DFT results

| formula | case | theory | remark | segregation energy from its most stable site in bulk Mo (negative if bound) [eV] |
|---|---|---|---|---|
| O diffusion along the Σ11 (332)[1-10] symmetric tilt grain boundary in bcc Mo | - | RPBE | the same calculation in r2SCAN missed its lab check | -2.38 |
| Mg interface diffusion at the Mo(110) ∥ TiN(111) CSL interface (Ti termination) | matched at 14:13 surface cells, rotated by 0.8°, TiN strained by 0.2% and -2.7% | r²SCAN | this method missed its lab check; an idealized interface | -0.04 |